Simulation summary

crystal  space group  system  functional  result
Yb$_2$Ge  Fm$\bar{3}$m  -  DFT-PBEsol  direction-averaged CLTE (PBEsol, full QHA, T = 300 K) 13.5 ppm/°C; PBEsol thermal expansion mode cancellation ratio −α$_{neg}$/α$_{pos}$ at 300 K 0.0 %; adiabatic temperature rise per unit pressure at 300 K (PBEsol) 7.5 K/GPa
Tl$_4$I$_3$Br  Im$\bar{3}$m  -  hybrid DFT (HSE06)  calculated direct gap E$_g$^dir 2.24 eV
2H-CoAgO$_2$  P6$_3$/mmc  -  r²SCAN+U  mass density 7.57 g/cc; ΔE vs. competing phases -85 meV/atom
CaPb2AuO6  Cmmm  -  r²SCAN, from the optical spectrum  free-carrier plasma energy 2.29 eV
T2-Al$_2$MgC$_2$  -  -  r²SCAN+rVV10  magnetic moment per atom 0.00 μB per atom
ZnCN$_2$  I$\bar{4}$2d  -  DFT (r2SCAN)  high-frequency relative permittivity 3.51
IrMg$_2$H$_5$  I4mm  -  DFT (r2SCAN)  magnetic moment per atom 0.00 μB per atom
Zn$_2$Si$_2$As$_3$P  Fmm2  temperature: 300, doping: 18  scattering in proportion to the density of states in r²SCAN with spin-orbit coupling  Seebeck coefficient at 300 K and an electron concentration of 10¹⁸ cm⁻³ with a scattering rate proportional to the density of states -242 μV/K; S (p = 10¹⁸ cm⁻³, T = 300 K, τ⁻¹ ∝ DOS) 334 μV/K
Bi2O2(TeO3)  Aem2  -  r²SCAN+D4  magnetic moment per atom 0.00 μB per atom
BiSeCl  Pnma  -  r²SCAN+rVV10  mass density 6.57 g/cc; cohesive energy 2.96 eV/atom
CoLaGe$_2$  R$\bar{3}$m  -  DFT (r2SCAN)  formation energy from the elements -0.57 eV/atom
AlNaB$_2$O$_5$  P1  -  r²SCAN+rVV10  min ω$_{opt}$(Γ) 81 cm⁻¹; ω$_{max}$(Γ) with LO–TO splitting 1536 cm⁻¹
BiBr$_3$  R$\bar{3}$c  -  a fit to the RPA's screening (on r²SCAN's bands)  screening parameter μ 1.13 Å⁻¹
YP$_5$  P2$_1$/m  -  r²SCAN with independent particles and G0W0's gap  IPA optical dielectric constant 10.77; spread in the absorption edge across light polarizations 0.37 eV; theoretical maximum solar cell efficiency for a film 500 nm thick 13.6 %
MgNaPO$_4$  Pca2$_1$  -  r²SCAN+rVV10  mass density 2.53 g/cc; ΔE vs. competing phases 89 meV/atom; cohesive energy 5.21 eV/atom
CuKSe  P6$_3$/mmc  -  hybrid DFT (HSE06)  calculated direct gap E$_g$^dir 1.35 eV